Calculated properties

1. TaCo2Cu (P4/mmm): r2SCAN (remark: With all its spins parallel, the crystal lies 4.2 meV per spin above this order in r2SCAN, which is far less than in the model. So its spins don't follow the model, and none of these values can be relied on) Néel transition temperature 104 K, mean-field ordering temperature 130 K, paramagnetic Curie–Weiss temperature -372 K, total magnon bandwidth W_mag 179 meV, max. magnon speed 89 km s⁻¹, spin-wave velocity along the slowest direction 67 km s⁻¹
2. triclinic C₁₂H₁₂Ho₂N₂O₁₆ (P-1, no. 2): HSE06 (remark: 4f levels left out) theoretical band-gap energy 4.87 eV
3. rhombohedral GaRhO₃ (R-3, no. 148): r2SCAN shifted to the HSE06 gap photon energy hν at the 1 per micron onset of direct absorption 3.39 eV, theoretical E_onset − Eg 0.04 eV, photon energy hν at the 10 per micron onset of direct absorption 3.48 eV, direct absorption coefficient at 589 nm 0.00 per μm, η_max of an ideal 0.5 μm thick solar cell (direct transitions only) 1.7 %
4. rhombohedral VW₄Se₁₀ (R3m, no. 160): r2SCAN+rVV10 normalized volume derivative of the magnetic moment, (V/M)(dM/dV) 0.57, bulk modulus 36.5 GPa